DFT results

Experiment gives unstrained CoTiGe (Fe2P type, P-62m) a = 6.222, c = 3.728 Å. According to r2SCAN, CoTiGe (P-62m, #189) (uniaxial strain ∥ [11-20]: -1.2%) has a lattice constant c of 3.712 Å, a density of 7.378 g/cm³, a mean distance to the nearest neighbour of 2.444 Å, a shortest distance from Co to its first shell of neighbours of 2.363 Å, a longest distance from Co to its first shell of neighbours of 2.971 Å and a mean transverse strain of 0.364 %. At the r2SCAN level, Mg2Ag2Sr3P4 (P-3m1, #164) ((10-10) in-plane biaxial strain of +1%) shows a lattice constant c of 15.73 Å, a density of 4.147 g/cm³, a mean distance to the nearest neighbour of 2.744 Å, a shortest distance from Sr to its first shell of neighbours of 3.166 Å, a longest distance from Sr to its first shell of neighbours of 3.705 Å and a strain normal to the (10-10) plane of -0.526 %. Measurements on MgGeO3 (ilmenite type, R-3) find a = 4.933, c = 13.734 Å (high-pressure phase). Measurements on unstrained MgGeO3 (ilmenite, R-3) find a density of 4.97 g/cm³. At the HSE06 level, magnesium metagermanate ilmenite ((10-10) in-plane biaxial strain of +3%) shows a lattice constant c of 14.16 Å, a density of 4.772 g/cm³, a mean distance to the nearest neighbour of 1.906 Å, a shortest distance from Mg to its first shell of neighbours of 2.029 Å, a longest distance from Mg to its first shell of neighbours of 2.288 Å and a strain normal to the (10-10) plane of -1.683 %. At the r2SCAN level, TlGaOs (I4mm, #107) (remark: doubtful) shows a lattice constant c of 9.825 Å and a mean distance from the Tl site to its 10 nearest neighbours of 3.037 Å.